Calculated properties

Within r2SCAN on HSE06 geometries, Mg on Sn's site in rutile SnO2 [P42/mnm] (charge -1, spin 1/2, about Cs symmetry, nucleus: Sn with 6 O at 2.01 to 2.08 Å, 4.66 Å from the atom with the most spin) (remark: the isotropic part lacks core polarization) is found to have an isotropic component of the tin-119 hyperfine tensor of 30.1 MHz and an axial component b of the tin-119 hyperfine tensor (A∥ = A_iso + 2b) of 0.48 MHz.